Calculated properties

trigonal PtSe2(0001)/trigonal MgBr2(0001) stack, fit 2 | r2SCAN+rVV10 (remark: this method failed a lab check: work of separation) | work of separation W_sep 0.203 J m⁻²
ordered HgIn0.25Ga1.75O4 [#26] | HSE06 hybrid DFT | N_v*K* (electrons, HSE06) 1 | HSE06 electron effective mass along the lightest direction 0.29 mₑ | HSE06 electron effective mass along the heaviest direction 0.48 mₑ | smallest HSE06 direct gap between the first and second conduction bands near the band edge 0.88 eV | assured Fermi surface complexity factor for electrons from HSE06 1 | assured DOS mass m_d* for electrons from HSE06 0.39 mₑ
HfS2/PdS2 heterobilayer | r2SCAN+rVV10 with HSE06 band edges (remark: this method failed a lab check: barrier for holes) | valence band discontinuity ΔE_v (positive if higher in PdS2) 0.636 eV
ZnCr4Se3S(2-1-12) [#162] | r2SCAN meta-GGA | work function 4.18 eV
tetragonal LaOF(001)/cubic InP(100) stack, fit 4 | r2SCAN+rVV10 | work of separation W_sep 1.06 J m⁻² | shortest interatomic distance across the interface 2.20 Å | interface dipole Δ -0.273 eV
TlInO2(OH)2 [#6] | an estimate of the branch point (r2SCAN) | charge neutrality level above the VBM 2.70 eV
Pm-3m TbHg(111) on P63mc AlN(10-10), fit 2 | r2SCAN+rVV10 (remark: this method failed a lab check: work of separation) | work of separation W_sep 2.20 J m⁻²
Fm-3m HfO2(111) on R-3m B6As(0001) | r2SCAN+rVV10 with HSE06 band edges | valence band discontinuity ΔE_v (positive if higher in HfO2) -2.12 eV | conduction band discontinuity ΔE_c (positive if higher in HfO2) -0.0777 eV
W(110) on top of Ta-terminated tungsten carbide-structured TaN(10−11) | r2SCAN+rVV10 | work of separation W_sep 5.33 J m⁻² | adhesion work (no more than twice the surface energy of the metal) 5.33 J m⁻² | wetting angle 68.7 deg | equilibrium interfacial distance d_0 2.24 Å
Pmc21 AlGaN2(010) [wurtzite (10-10)] on I41/amd YVO4(110) | r2SCAN+rVV10 | work of separation W_sep 1.31 J m⁻² | shortest interatomic distance across the interface 1.90 Å | interface dipole Δ 0.339 eV
Ga0.0625In0.9375As/In0.8125Al0.1875As0.6875Sb0.3125 heterojunction grown on In0.75Al0.25As(001) | HSE06 with spin–orbit coupling | conduction band discontinuity ΔE_c (positive if higher in In0.8125Al0.1875As0.6875Sb0.3125) 0.374 eV | valence band discontinuity ΔE_v (positive if higher in Ga0.0625In0.9375As) -0.268 eV | calculated bandgap of Ga0.0625In0.9375As 0.333 eV | calculated bandgap of In0.8125Al0.1875As0.6875Sb0.3125 0.439 eV
rock-salt MgO(100)/zinc-blende ZnTe(110) stack | r2SCAN+rVV10 | work of separation W_sep 0.250 J m⁻² | shortest interatomic distance across the interface 3.23 Å | interface dipole Δ -0.214 eV
LaGaO3/NaSbO3 heterojunction grown on NdGaO3(001) | a dielectric-dependent hybrid with spin–orbit coupling (remark: this method failed a lab check: barrier for electrons) | conduction band discontinuity ΔE_c (positive if higher in NaSbO3) -3.03 eV
c-BN(110) contacted by β-W(110) | r2SCAN+rVV10 with HSE06 band edges (remark: this method failed a lab check: a barrier's change between two metals on one substrate) | n-SBH 3.03 eV | p-SBH 2.76 eV
Pd(001) on top of Ca-terminated CaSnO3(010) | r2SCAN+rVV10 (remark: this method failed a lab check: a work of adhesion's change between two substrates) | work of separation W_sep 1.24 J m⁻² | adhesion work (no more than twice the surface energy of the metal) 1.24 J m⁻² | wetting angle 114 deg
Ti3MoN [#221] | r2SCAN meta-GGA | bulk modulus B 199 GPa
FePt on amorphous HfO2 | r2SCAN meta-GGA (remark: a learned potential made the glass) | electrode work function (WF) after interface cleavage 4.90 eV | work per unit area to separate the interface without relaxation 1.99 J m⁻²
P63mc CdS(11-20) on C2/c Ta2O5(111) | r2SCAN+rVV10 | work of separation W_sep 0.668 J m⁻² | shortest interatomic distance across the interface 2.20 Å | interface dipole Δ -0.152 eV
ML GaTe contacted by Nb2CS2 | r2SCAN+rVV10 with HSE06 band edges (remark: this method failed a lab check: a barrier's change between two contacts, against spectra) | n-SBH 1.78 eV | p-SBH 0.346 eV
cubic CoAl(100)/rock-salt MgO(100) stack | r2SCAN+rVV10 | shortest interatomic distance across the interface 2.02 Å | interface dipole Δ 2.42 eV
cubic ZnS(110) on a rhombohedral NaInS2(10-14) substrate | r2SCAN+rVV10 with HSE06 band edges | valence band discontinuity ΔE_v (positive if higher in ZnS) 0.738 eV | conduction band discontinuity ΔE_c (positive if higher in ZnS) 1.34 eV
AgNbO3/KNbO3 heterojunction grown on AgNbO3(001) | a dielectric-dependent hybrid with spin–orbit coupling | valence band discontinuity ΔE_v (positive if higher in AgNbO3) 0.763 eV | calculated bandgap of AgNbO3 2.26 eV | calculated bandgap of KNbO3 2.96 eV
cubic Ar(111) on a trigonal Si3N4(10-10) substrate | r2SCAN+rVV10 with HSE06 band edges | valence band discontinuity ΔE_v (positive if higher in Ar) -5.06 eV | conduction band discontinuity ΔE_c (positive if higher in Ar) -0.791 eV
cubic K2O(110)/tetragonal SrO2(001) stack | r2SCAN+rVV10 | work of separation W_sep 0.591 J m⁻² | shortest interatomic distance across the interface 2.43 Å | interface dipole Δ -1.61 eV